{"compound": "In2Ga3AlN6", "space_group": "P3m1", "method": "r2SCAN", "lowest ω_opt(Γ) (< 0 if imaginary) [1/cm]": 59.00, "κl,avg (300 K) [W/m·K]": 73.83, "phonon thermal conductivity perpendicular to the c-axis at 300 K [W/m·K]": 89.34, "directionally averaged lattice thermal conductivity at 300 K without isotope scattering [W/m·K]": 78.68}
{"compound": "ordered Sc0.5Ga0.5N", "space_group": "P4/nmm, no. 129", "system": "on the lattice of ScInN2", "method": "HSE06", "nearest-neighbor distance averaged over all atoms [angstrom]": 2.104, "average distance from the Ga site to its 6 nearest neighbors [angstrom]": 2.223}
{"compound": "Al8NP7", "space_group": "P-4m2, no. 115", "system": "at 1.5 GPa", "method": "MS1", "V/N [Å3/atom]": 18.8}
{"compound": "ordered ZrHfSi0.25Ge0.75", "space_group": "I4mm, no. 107", "method": "PBEsol", "lowest ω_opt(Γ) (< 0 if imaginary) [1/cm]": 58.23}
{"compound": "wurtzite aluminium antimonide", "system": "-1.5% biaxial strain in the (0001) plane", "experimental value": "unstrained AlSb (F-43m): smallest direct gap 2.22 eV (300 K)", "method": "PBEsol", "theoretical min. direct gap [eV]": 1.170}
{"compound": "AgCuIn2Te4", "space_group": "I-42m", "system": "+2% biaxial strain in the (001) plane, other dimensions held", "method": "r²SCAN+D3(BJ)", "strain energy [meV/atom]": 7.781, "average in-plane stress (σxx + σyy)/2 (tensile > 0) [GPa]": 1.889}
{"compound": "ordered Sc0.5Al0.5N", "space_group": "P-4m2, no. 115", "system": "+2% biaxial strain in the (001) plane", "method": "GW (G0W0 from HSE06)", "theoretical VBM–CBM gap [eV]": 3.65}
{"compound": "MgLa2YN", "space_group": "P4/mmm", "method": "r²SCAN-L", "mean density of states in a window of roughly ±0.2 eV centred on EF [states/eV per atom]": 1.197}